Calculated properties

| Formula | Symmetry | Case | Functional | Result |
|---|---|---|---|---|
| Mg3PdAl3Sn2 | P-62m | - | MACE-MPA-0 (machine-learned potential) | average volume per atom 20.5 Å^3/atom |
| WIrCo2 | Cmcm | (010) surface, 8.9 Å film | r2SCAN+rVV10 | workfunction 5.05 eV |
| lithium ytterbium oxide | - | slab model of the (001) surface, ~7 Å thick | DFT-PBEsol | cell length a 4.358 Å; mean NN distance 2.182 Å |
| Hf2Ni2GaBi | I-42d | (100)-oriented surface, 8.5 Å thin film | r2SCAN+rVV10 | specific surface energy 2.08 J/m^2 |